Computed values

1. C8H10CdCl2N4 [Pc]: r2SCAN+rVV10 electron effective mass m* 4.20 m_0
2. Ca2Ag3F7 [Cmc2_1]: DFT (r2SCAN) electric field gradient Vzz at Ca 1.88 ×10²¹ V/m², Ca-site field-gradient asymmetry parameter 0.14, magnitude of CQ(Ca) 1.85 MHz, highest nuclear quadrupole resonance frequency of calcium 0.396 MHz
3. K2RhN2 [P-3m1]: DFT (r2SCAN) Drude plasma frequency 4.60 eV, rms electron group velocity at EF 9.52 ×10⁵ m/s, product of electrical resistivity ρ and carrier mean free path λ 22.1 ×10⁻¹⁶ Ω m², minimum plasma energy ħω_p 0.61 eV, ωp,max 7.93 eV, resistivity–mean free path product along the best axis 7.45 ×10⁻¹⁶ Ω m²
4. Sc2Zn [P63/mmc]: DFT (r2SCAN) Sc–Zn nearest-neighbor distance 2.74 angstrom, Sc–Sc nearest-neighbor distance 3.14 angstrom